First-principles data

[transition-state theory on optB88-vdW//r²SCAN+rVV10] clean (100)-oriented TiN surface, reaction RuCp2 → C10H9Ru* + H* (by C-H scission, on the surface's metal atoms; RuCp2 = bis(cyclopentadienyl)ruthenium) at a full inhibitor layer of 3-hexyne (bound by hexyne → C6H9* + ½ H2; 2.8 per nm²), less one molecule per cell,, supercell area 1.78 nm², p_gas = 10 Pa (remark: not checked against measurements; with estimated vibrations): Arrhenius activation energy of the surface reaction starting from the adsorbed state at 250 °C = 1.57 eV, common logarithm of the forward reaction rate coefficient (per second, from the adsorbed state) at 250 °C = -2.3, common logarithm of the rate coefficient for the reverse process (per second) at 250 °C = 5.9, log10 of the reactive uptake coefficient at 250 °C = -9.7
[transition-state theory on HSE06-D3(BJ)//r²SCAN+rVV10] a-HfO2 with a surface OH coverage of 6.7 per nm², reaction C5H13O3Si* + H2O → C5H14O3Si + OH* at a full inhibitor layer of trimethoxy(propyl)silane (bound by Si(nPr)(OMe)3 + H* → SiC5H13O2* + CH4O; 2.5 per nm²), supercell area 1.19 nm², p_gas = 10 Pa (remark: r2SCAN+rVV10 missed its lab check on layers' densities and losses; one patch of a glass that a learned potential made): Arrhenius activation energy of the surface reaction starting from the adsorbed state at 250 °C = 0.76 eV, common logarithm of the forward reaction rate coefficient (per second, from the adsorbed state) at 250 °C = 4.5, common logarithm of the rate coefficient for the reverse process (per second) at 250 °C = 9.5, E_A (Arrhenius) for volatile product desorption at 250 °C = 0.92 eV, log10 of the rate coefficient for desorption of the gaseous product in s⁻¹ at 250 °C = 12.3, log10 of the reactive uptake coefficient at 250 °C = -7.0
[transition-state theory on rev-vdW-DF2//r²SCAN+rVV10] a-Al2O3 with a surface OH coverage of 7.2 per nm², reaction O-H* + MoO2Cl2 → O-MoO2Cl* + HCl at a full inhibitor layer of iodoethane (bound by EtI + H* → C2H5* + HI; 4.5 per nm²), supercell area 1.11 nm², p_gas = 10 Pa (remark: not checked against measurements; a higher saddle may lie on the way; an unconfirmed saddle; one patch of a glass that a learned potential made; the slab has a lower form; with estimated vibrations): Arrhenius activation energy of the surface reaction starting from the adsorbed state at 400 °C = 0.51 eV, common logarithm of the forward reaction rate coefficient (per second, from the adsorbed state) at 400 °C = 9.4, common logarithm of the rate coefficient for the reverse process (per second) at 400 °C = 12.6, log10 of the reactive uptake coefficient at 400 °C = -2.9
[transition-state theory on rev-vdW-DF2//r²SCAN+rVV10] pristine Pt(111), reaction MoCl5 → MoCl4* + Cl* at a full inhibitor layer of 3-hexyne (bound by hexyne → C6H9* + ½ H2; 3.0 per nm²), supercell area 1.67 nm², p_gas = 10 Pa (remark: not checked against measurements; a surface atom is drawn up, over an unknown barrier; an unconfirmed saddle; each molecule is taken to wait as the bound ion; the adsorbed precursor is ionized, so this holds only at about one per cell; with estimated vibrations): Arrhenius activation energy of the surface reaction starting from the adsorbed state at 400 °C = 2.30 eV, common logarithm of the forward reaction rate coefficient (per second, from the adsorbed state) at 400 °C = -5.3, log10 of the forward rate per site in s⁻¹ at 400 °C, ignoring the reverse reaction = -8.9
[transition-state theory on r²SCAN+rVV10] pristine Ru(0001), reaction SiMe3(OMe) → C4H11OSi* + H* (by C-H scission; SiMe3(OMe) = methoxytrimethylsilane), supercell area 1.01 nm², p_gas = 10 Pa (remark: this method missed its lab check on sticking probabilities): Arrhenius activation energy of the surface reaction starting from the adsorbed state at 250 °C = 0.26 eV, log10(A / s⁻¹) for the reaction from the adsorbed state at 250 °C = 12.5, common logarithm of the forward reaction rate coefficient (per second, from the adsorbed state) at 250 °C = 10.0, common logarithm of the rate coefficient for the reverse process (per second) at 250 °C = 1.5, log10 of the reactive uptake coefficient at 250 °C = 0.0
[transition-state theory on optB88-vdW//r²SCAN+rVV10] bare Cu(111), reaction HfCp(NMe2)3 → C11H22HfN3* + H* (by C-H scission; HfCp(NMe2)3 = (cyclopentadienyl)tris(dimethylamido)hafnium) at a full inhibitor layer of 1,3-dimethylimidazol-2-ylidene (bound by IMe → C5H7N2* + ½ H2; 3.4 per nm²), less one molecule per cell,, 1.48 nm² cell, gas at 10 Pa (remark: not checked against measurements; a higher saddle may lie on the way; an unconfirmed saddle; the inhibitors move aside, over an unknown barrier; with estimated vibrations): Arrhenius activation energy of the surface reaction starting from the adsorbed state at 250 °C = 1.69 eV, common logarithm of the forward reaction rate coefficient (per second, from the adsorbed state) at 250 °C = -3.5, log10 of the reactive uptake coefficient at 250 °C = -13.0
[transition-state theory on rev-vdW-DF2//r²SCAN+rVV10] a-SiO2 with a surface OH coverage of 4.1 per nm², reaction O-H* + Ru(EtCp)2 → O-Ru(EtCp)* + EtCpH (Ru(EtCp)2 = bis(ethylcyclopentadienyl)ruthenium) at a full inhibitor layer of dichlorodimethylsilane (bound by SiMe2Cl2 + H* → SiC2H6Cl* + HCl; 2.8 per nm²), supercell area 1.45 nm², p_gas = 10 Pa (remark: not checked against measurements; one patch of a glass that a learned potential made; the slab has a lower form; with estimated vibrations): Arrhenius activation energy of the surface reaction starting from the adsorbed state at 250 °C = 2.30 eV, common logarithm of the forward reaction rate coefficient (per second, from the adsorbed state) at 250 °C = -11.0, common logarithm of the rate coefficient for the reverse process (per second) at 250 °C = 9.8, E_A (Arrhenius) for volatile product desorption at 250 °C = 0.63 eV, log10 of the rate coefficient for desorption of the gaseous product in s⁻¹ at 250 °C = 11.7, log10 of the reactive uptake coefficient at 250 °C = -25.0
[transition-state theory on optB88-vdW//r²SCAN+rVV10] NH2/NH-terminated amorphous Si3N4 (4.3 NH2/nm², 4.3 NH/nm²), reaction tBuCOOH → O2CtBu* + H* (by O-H scission, opening one of the surface's Si-N bonds; tBuCOOH = pivalic acid), supercell area 1.16 nm², p_gas = 10 Pa (remark: r2SCAN+rVV10 missed its lab check on sticking probabilities; its edge-sharing tetrahedra may be unusually reactive; one patch of a glass that a learned potential made; the slab has a lower form): Arrhenius activation energy of the surface reaction starting from the adsorbed state at 250 °C = 0.48 eV, common logarithm of the forward reaction rate coefficient (per second, from the adsorbed state) at 250 °C = 7.7, common logarithm of the rate coefficient for the reverse process (per second) at 250 °C = 4.7, log10 of the forward rate per site in s⁻¹ at 250 °C, ignoring the reverse reaction = 4.1
[transition-state theory on HSE06-D3(BJ)//r²SCAN+rVV10] Si(110) at 1 ML H coverage (one H on every top-layer Si), reaction Si-H* + BuSH → Si-SBu* + H2 (BuSH = butanethiol), supercell area 1.25 nm², p_gas = 10 Pa (remark: r2SCAN+rVV10 missed its lab check on sticking probabilities; with estimated vibrations): Arrhenius activation energy of the surface reaction starting from the adsorbed state at 250 °C = 1.73 eV, common logarithm of the forward reaction rate coefficient (per second, from the adsorbed state) at 250 °C = -4.8, common logarithm of the rate coefficient for the reverse process (per second) at 250 °C = -7.3, log10 of the reactive uptake coefficient at 250 °C = -17.8
[transition-state theory on rev-vdW-DF2//r²SCAN+rVV10] pristine Mo(110), reaction [O]* + Ru(tmm)(CO)3 → [O]Ru(tmm)(CO)2* + CO (Ru(tmm)(CO)3 = tricarbonyl(trimethylenemethane)ruthenium) at a full inhibitor layer of acetic acid (bound by AcOH → C2H3O* + O* + ½ H2; 3.9 per nm²), less one molecule per cell,, supercell area 1.54 nm², p_gas = 10 Pa (remark: not checked against measurements; from a constrained structure, not a true saddle; the top may be a constrained point on the way into the layer; with estimated vibrations): Arrhenius activation energy of the surface reaction starting from the adsorbed state at 250 °C = 0.75 eV, common logarithm of the forward reaction rate coefficient (per second, from the adsorbed state) at 250 °C = 5.8, common logarithm of the rate coefficient for the reverse process (per second) at 250 °C = 2.1, log10 of the forward rate per site in s⁻¹ at 250 °C, ignoring the reverse reaction = -3.9
[transition-state theory on r²SCAN+rVV10] a-TiO2 with a surface OH coverage of 4.1 per nm², reaction O-H* + RuO4 → O-RuO3(OH)*, supercell area 1.46 nm², p_gas = 10 Pa (remark: this method missed its lab check on sticking probabilities; one patch of a glass that a learned potential made): Arrhenius activation energy of the surface reaction starting from the adsorbed state at 250 °C = 1.15 eV, log10(A / s⁻¹) for the reaction from the adsorbed state at 250 °C = 11.5, common logarithm of the forward reaction rate coefficient (per second, from the adsorbed state) at 250 °C = 0.4, common logarithm of the rate coefficient for the reverse process (per second) at 250 °C = 9.4, log10 of the forward rate per site in s⁻¹ at 250 °C, ignoring the reverse reaction = -5.7
[transition-state theory on optB88-vdW//r²SCAN+rVV10] pristine W(110), reaction MoCl5 → MoCl4* + Cl* at a full inhibitor layer of iodoethane (bound by EtI → C2H4* + I* + ½ H2; 2.7 per nm²), less one molecule per cell,, supercell area 1.48 nm², p_gas = 10 Pa (remark: not checked against measurements; an unconfirmed saddle; the inhibitors move aside, over an unknown barrier; the reference layer relaxed to a lower form; with estimated vibrations): Arrhenius activation energy of the surface reaction starting from the adsorbed state at 400 °C = 0.33 eV, common logarithm of the forward reaction rate coefficient (per second, from the adsorbed state) at 400 °C = 10.8, log10 of the forward rate per site in s⁻¹ at 400 °C, ignoring the reverse reaction = 4.1
[transition-state theory on rev-vdW-DF2//r²SCAN+rVV10] amorphous Si2N2O (1.7 NH2/nm², 3.4 OH/nm², 3.4 NH/nm²), reaction O-H* + SiH3Me → O-SiH2Me* + H2 (SiH3Me = methylsilane), supercell area 1.18 nm², p_gas = 10 Pa (remark: this method missed its lab check on sticking probabilities; its edge-sharing tetrahedra may be unusually reactive; one patch of a glass that a learned potential made; the slab has a lower form): Arrhenius activation energy of the surface reaction starting from the adsorbed state at 250 °C = 1.22 eV, common logarithm of the forward reaction rate coefficient (per second, from the adsorbed state) at 250 °C = -0.4, common logarithm of the rate coefficient for the reverse process (per second) at 250 °C = -6.9, log10 of the reactive uptake coefficient at 250 °C = -13.1
[transition-state theory on HSE06-D3(BJ)//r²SCAN+rVV10] Cu2O(100) slab with 5.6 bridge-bonded OH per nm² (native Cu oxide model), reaction C5H7O2* + H2 → Hacac + H* at a full inhibitor layer of acetylacetone (enol) (bound by Hacac + OH* → C5H7O2* + H2O; 2.8 per nm²), supercell area 1.43 nm², p_gas = 10 Pa (remark: r2SCAN+rVV10 missed its lab check on layers' densities and losses; a higher saddle may lie on the way): Arrhenius activation energy of the surface reaction starting from the adsorbed state at 250 °C = 0.97 eV, common logarithm of the forward reaction rate coefficient (per second, from the adsorbed state) at 250 °C = 0.8, common logarithm of the rate coefficient for the reverse process (per second) at 250 °C = 3.3, log10 of the reactive uptake coefficient at 250 °C = -11.7
[transition-state theory on ωB97M-V//r²SCAN+rVV10] AlN(0001) with a mixed 3:1 NH2:NH3 termination, one group on every top Al atom, reaction N-H* + Hf(MeCp)2Me2 → N-Hf(MeCp)2Me* + CH4 (with that N pulled off the surface in the product's settled form, so that the unit has no bond to the surface; Hf(MeCp)2Me2 = dimethylbis(methylcyclopentadienyl)hafnium), supercell area 1.00 nm², p_gas = 10 Pa (remark: r2SCAN+rVV10 missed its lab check on sticking probabilities; the polar slab has an unscreened field; the saddle covers only part of the step): Arrhenius activation energy of the surface reaction starting from the adsorbed state at 250 °C = 2.25 eV, common logarithm of the forward reaction rate coefficient (per second, from the adsorbed state) at 250 °C = -10.2, log10 of the reactive uptake coefficient at 250 °C = -20.6
[transition-state theory on optB88-vdW//r²SCAN+rVV10] clean (001) surface of C54-TiSi2, reaction Hf(NMe2)4 → C8H23HfN4* + H* (by C-H scission; Hf(NMe2)4 = tetrakis(dimethylamido)hafnium) at a full inhibitor layer of bis(dimethylamino)dimethylsilane (bound by SiMe2(NMe2)2 → SiC4H12N* + C2H6N*; 1.3 per nm²), supercell area 1.57 nm², p_gas = 10 Pa (remark: not checked against measurements; the slab has a lower form; with estimated vibrations): Arrhenius activation energy of the surface reaction starting from the adsorbed state at 250 °C = 1.53 eV, common logarithm of the forward reaction rate coefficient (per second, from the adsorbed state) at 250 °C = -6.7, log10 of the reactive uptake coefficient at 250 °C = -18.3